PBEsol+SOC predicts that NbPtSi2 in P4/nmm, tetragonal (in the NbNiSi2 lattice) has a density of states within about 0.2 eV of the Fermi energy of 0.446 states/eV per atom.